Computed values

crystal; functional; result
cubic Sr3BiN(110) covered by orthorhombic Rb2ZnCl4(010); r2SCAN+rVV10 with HSE06 band edges; "barrier height for holes going from Rb2ZnCl4 to Sr3BiN -5.28 eV; barrier height for electrons going from Sr3BiN to Rb2ZnCl4 -0.0463 eV"
orthorhombic Cu2HgSiS4(110) covered by cubic CaTe(100); r2SCAN+rVV10 with HSE06 band edges; "barrier height for holes going from CaTe to Cu2HgSiS4 0.196 eV; barrier height for electrons going from Cu2HgSiS4 to CaTe 0.579 eV"